Calculations on AgAuSn [I4mm, No. 107] with DFT (PBEsol) (remark: without LO-TO splitting) yield a highest Γ-point phonon frequency of 150 cm-1.